Formula, Space group, Functional, Result
Pr4Si3S12, "R3c, #161", DFT-r2SCAN, elastic constant C11 81.0 GPa; elastic constant C12 51.6 GPa; elastic constant C13 39.3 GPa; elastic constant C33 107 GPa; elastic constant C44 24.6 GPa; elastic constant C14 5.1 GPa
NaPtPS4, "I4/mcm, #140", DFT-HSE06, calculated minimum vertical gap between the valence and conduction bands 2.88 eV; calculated electronic band gap Eg with SOC included 2.61 eV; calculated direct band gap with SOC 2.85 eV
Ca3Y4Te8, C2/m, r2SCAN+rVV10, mean Bader effective charge QB of Ca 1.43 e; mean Bader effective charge QB of Y 1.77 e; mean Bader effective charge QB of Te -1.42 e
double perovskite LiPr2OsO6, -, DFT-r2SCAN, elastic constant C11 204 GPa; elastic constant C12 88.1 GPa; elastic constant C13 88.1 GPa; elastic constant C22 133 GPa; elastic constant C23 88.4 GPa; elastic constant C33 210 GPa